Crystal & Space group & Case & Method & Remark & Result \\
\hline
Nb & Im-3m, #229 & unsupported 0.23-nm-thick nanosheet with (110) faces, made, 1 monolayer & r2SCAN & not checked against measurements & energy ΔE above the bulk crystalline phase (T = 0 K) 2.669 eV/atom; effective surface energy γ$_{eff}$ at 0 K (excess energy per nominal area) 2.74 J/m^2 \\
gas-phase silyl group transfer between Al(CH$_3$)$_3$ and SiH$_2$Cl$_2$ producing Al(SiHCl$_2$)(CH$_3$)$_2$ and CH$_4$ & - & - & transition-state theory with Eckart tunneling on PBE0-D3(BJ)//ωB97X-D3(BJ) & not checked against measurements & base-10 logarithm of the limiting high-pressure rate constant k$_∞$ in cm³ molecule⁻¹ s⁻¹ at 100 °C -27.7; base-10 logarithm of the limiting high-pressure rate constant k$_∞$ in cm³ molecule⁻¹ s⁻¹ at 200 °C -25.0; base-10 logarithm of the limiting high-pressure rate constant k$_∞$ in cm³ molecule⁻¹ s⁻¹ at 300 °C -23.1; base-10 logarithm of the limiting high-pressure rate constant k$_∞$ in cm³ molecule⁻¹ s⁻¹ at 400 °C -21.8 \\